## Sr2Ru2As2N in C2/m, Sb substituting for As, 1 in 8
DFT-r2SCAN results
electronic density of states near the Fermi level (within about 0.4 eV): 0.480 states/eV per atom

## Pt2NiCu9 in P-3m1, Fe substituting for Pt, 1 in 6
DFT-r2SCAN results
electronic density of states near the Fermi level (within about 0.4 eV): 0.529 states/eV per atom
DOS spin polarization near EF: -21.04 %
total magnetic moment per cell: 3.964 μ_B
largest atomic spin magnetic moment: 3.215 μ_B

## O9 Rh1 Sr3 Ti2 in P3̄m1
DFT-r2SCAN results
electronic density of states near the Fermi level (within about 0.4 eV): 0.220 states/eV per atom
DOS spin polarization near EF: -65.66 %
largest atomic spin magnetic moment: 0.532 μ_B

## Ag5 Au1 Zn6 in P1̄, neutral silver vacancy (VAg) (site 1 of 3), 24-atom cell
rev-vdW-DF2 results
remark: doubtful: the k-mesh, or the interpolation on it, may be too coarse
electronic density of states near the Fermi level (within about 0.4 eV): 0.263 states/eV per atom

## O6 V2 W1 in P4₂/mnm, nitrogen-for-oxygen substitution (N_O) (site 2 of 2), 8.33% N
DFT-PBEsol results
electronic density of states near the Fermi level (within about 0.4 eV): 0.517 states/eV per atom
DOS spin polarization near EF: 57.29 %
total magnetic moment per cell: 6.818 μ_B
largest atomic spin magnetic moment: 1.260 μ_B

## Pd5In in R32, neutral B interstitial, 24-atom cell
rev-vdW-DF2 results
electronic density of states near the Fermi level (within about 0.4 eV): 0.651 states/eV per atom

## Al4 Ca2 Cu1 Pt3 in C222, cadmium-for-aluminum substitution (CdAl) (site 1 of 3), 1 in 12
SOGGA11 results
electronic density of states near the Fermi level (within about 0.4 eV): 0.457 states/eV per atom

## Al3 Ni1 Y3 Zn2 in P6̄2m
HISS results
electronic density of states near the Fermi level (within about 0.4 eV): 0.440 states/eV per atom

## TaSi2C3 in Cm, neutral Ta-on-Si antisite (site 3 of 4), 36-atom cell
DFT-HSE06 results
electronic density of states near the Fermi level (within about 0.4 eV): 0.160 states/eV per atom

## Au3 In4 Sb2 in P3m1, neutral antimony vacancy (VSb) (10-fold site), 36-atom cell
DFT-PBEsol results
electronic density of states near the Fermi level (within about 0.4 eV): 0.372 states/eV per atom

## Al1 Mo5 Nb6 in C2/m
DFT-HSE06 results
electronic density of states near the Fermi level (within about 0.4 eV): 0.509 states/eV per atom

## Ba6 Bi3 O2 in I4/mmm, neutral interstitial oxygen (Oᵢ), 33-atom cell
BEEF-vdW results
electronic density of states near the Fermi level (within about 0.4 eV): 0.658 states/eV per atom

## ZrTi2Sn2Se10 in C2/m
DFT (LDA) results
electronic density of states near the Fermi level (within about 0.4 eV): 0.279 states/eV per atom

## YCo2Ga2 in Cmme
MS-B86bl results
electronic density of states near the Fermi level (within about 0.4 eV): 0.672 states/eV per atom

## In3 Ti4 W1 in P4/mmm, neutral indium vacancy (VIn) (13-fold site), 32-atom cell
DFT-HSE06 results
electronic density of states near the Fermi level (within about 0.4 eV): 0.504 states/eV per atom

## N2 Nb1 Y1 in Pnma
vdW-DF3-opt1 results
electronic density of states near the Fermi level (within about 0.4 eV): 0.277 states/eV per atom